DFT results

formula, symmetry, functional, electric field gradient V_zz at Ag [×10²¹ V/m²], electric field gradient asymmetry η at the silver nucleus
Ba3Ag, Immm, r2SCAN meta-GGA, -8.95, 0.24